Calculated properties

Formula, Symmetry, Functional, D(E) averaged from about 0.4 eV below to about 0.4 eV above EF [states/eV per atom]
Hf3C2N, C2/m, revTPSS, 0.189